crystal; symmetry; system; theory; remark; result
3R-MoS2; R3m; As_i; r2SCAN+rVV10; -; "Bader charge of the As atom in charge state +3 1.07 e; Bader charge of the As atom in charge state +2 0.91 e; Bader charge of the As atom in charge state -1 0.11 e"
calcium fluoride CaF2; Fm-3m; As_Ca; r2SCAN meta-GGA; this charge state isn't settled; "Bader charge of the As atom in charge state +3 3.28 e; Bader charge of the As atom in charge state +1 2.04 e; Bader charge of the As atom in charge state 0 1.43 e; Bader charge of the As atom in charge state -1 0.73 e; Bader charge of the As atom in charge state -2 0.03 e; Bader charge of the As atom in charge state -3 -0.65 e"